Calculated properties

When the etch step (*Ge)2(*GeH)GeH + H2O(g) + NH3(g) → (*Ge)2(*GeH)Ge(OH) + H2(g) + NH3(g) (H2O replacing H, with NH3 as the proton's relay) on dimerized Ge(100)-(2×1) with one terminal Ge-H bond per dimer atom (1.28 nm² cell) is calculated with r2SCAN+rVV10 (remark: its k-points omit Γ, so the gap may be too wide), the E_HOMO (slab, before reaction, vs. vacuum) is -4.92 eV, the slab LUMO energy vs. vacuum before the reaction step is -3.54 eV and the highest occupied eigenvalue of the reacted slab, referenced to the vacuum level, with no gas-phase products present is -4.95 eV. When the etch step (*O)3TiF + H2O(g) → (*O)2TiF(OH)···*OH (H2O adding across the Ti-O back bond; Ti in place of the reacting Si atom) on (101)-oriented α-cristobalite SiO2 with 4.9 single surface silanol groups per square nanometer (1.63 nm² cell) is calculated with r2SCAN+rVV10, the E_HOMO (slab, before reaction, vs. vacuum) is -8.26 eV, the slab LUMO energy vs. vacuum before the reaction step is -3.30 eV and the change in surface-normal dipole per cell at the TS vs. the pre-reaction surface (outward positive) is 0.06 e Å. When the reaction GeH3SiH3(g) + H* → SiH3* + GeH4(g) (exchange with a surface group; the two bonds swap partners) at a surface Ge atom next to Ge on H-covered Si(001)-2×1 (2.36 nm² cell) is calculated with r2SCAN+rVV10 (remark: its k-points omit Γ, so the gap may be too wide), the pre-reaction HOMO level of the slab relative to E_vac is -5.38 eV, the energy of the slab's lowest unoccupied state relative to the vacuum level before reaction is -3.39 eV and the position of the slab's highest filled level on the vacuum scale following the reaction and release of any volatile product is -5.37 eV. When the etch step Cl2(g) → Cl (on a further Si) + Cl (on a further Si), with the surface's Si-Si parted (the first reaction of Cl2 near the Si-Si back bond of (*Si)SiF3; once the site has reacted with 2 F2) on Si(100)-(2×1), with one F on each dimer atom (1.18 nm² cell) is calculated with r2SCAN+rVV10 (remark: its k-points omit Γ, so the gap may be too wide), the E_HOMO (slab, before reaction, vs. vacuum) is -6.89 eV and the slab LUMO energy vs. vacuum before the reaction step is -5.26 eV.